Calculated properties

Nb-V-Sn compound Nb5VSn2 (space group P-4m2) by DFT-LDA (remark: doubtful: it includes the strain energy of another functional's geometry) -> energy of mixing from V3Sn and Nb3Sn in the Pm-3n structure 25.56 meV/atom
Nb-V-Sn compound Nb2VSn (space group Ama2) by DFT-LDA (remark: doubtful: it includes the strain energy of another functional's geometry) -> energy of mixing from V3Sn and Nb3Sn in the Pm-3n structure 36.23 meV/atom